DFT results

Nb4Pd4Si3Ge [Pm] by GGA-PBEsol -> density of states within about 0.4 eV of the Fermi level 0.577 states/eV per atom
C4H6Te4 [#14] by rVV10 -> density of states within about 0.4 eV of the Fermi level 0.135 states/eV per atom, Poisson's ratio (Hill average) 0.322
ScMo2B6 [#191] by HSE12 -> density of states within about 0.4 eV of the Fermi level 0.299 states/eV per atom, shear modulus (Hill average) 215.4 GPa, Young's modulus (Hill average) 518.5 GPa, elastic constant C11 640.2 GPa, elastic constant C12 111.1 GPa, elastic constant C13 180.7 GPa
SiC [Cm] by GGA-PBEsol -> density of states within about 0.4 eV of the Fermi level 0.167 states/eV per atom
HfMo3Se2Te6 [#156] by vdW-DF2 -> density of states within about 0.4 eV of the Fermi level 0.267 states/eV per atom
OsGaO4 [#14], -0.5% (100) biaxial strain by r²SCAN -> density of states within about 0.4 eV of the Fermi level 0.523 states/eV per atom, energy relative to the unstrained cell 0.785 meV/atom, mean in-plane stress, positive in tension -2.207 GPa
CrMn3Te8 [R-3m] by r²SCAN+rVV10 -> density of states within about 0.4 eV of the Fermi level 0.365 states/eV per atom, spin polarisation near the Fermi level 51.47 %, largest spin moment on one atom 3.583 μB
Ca3Ta2O3Se4 [#173] by GGA-PBEsol (remark: doubtful: the average over energy may be far from the value at the Fermi level itself, and can even change the other way) -> density of states within about 0.4 eV of the Fermi level 0.281 states/eV per atom
Ta2NbIr3Ga3 [Amm2], Amm2 order with 0% unlike pairs by OFR2 -> density of states within about 0.4 eV of the Fermi level 0.372 states/eV per atom
MnPd [#123], +0.75% strain applied along the [001] axis by rSCAN -> density of states within about 0.4 eV of the Fermi level 0.370 states/eV per atom, largest spin moment on one atom 4.019 μB [measured: unstrained MnPd (CuAuI type, P4/mmm): ordered moment = 4.4 μB (for Mn, 298 K, neutron diffraction)]
Cu3AsSeS3 [#8] by vdW-DF2 -> density of states within about 0.4 eV of the Fermi level 0.257 states/eV per atom
Mg3PdAu5Zn3 [Imm2], +0.5% uniaxial strain along [100] by HSEsol -> density of states within about 0.4 eV of the Fermi level 0.223 states/eV per atom
Co3Ni3GeSi5 [#25], -0.5% (001) biaxial strain by r²SCAN -> density of states within about 0.4 eV of the Fermi level 0.284 states/eV per atom, spin polarisation near the Fermi level -28.67 %, largest spin moment on one atom 0.670 μB
Sc2Ir4SnGe [P4/nmm] by HSE (remark: doubtful) -> density of states within about 0.4 eV of the Fermi level 0.125 states/eV per atom
NbW2Mo8 [#12], -1.6% (010) biaxial strain by TM -> density of states within about 0.4 eV of the Fermi level 0.535 states/eV per atom
NpSi3 [#123] by r²SCAN -> density of states within about 0.4 eV of the Fermi level 0.676 states/eV per atom, largest spin moment on one atom 3.043 μB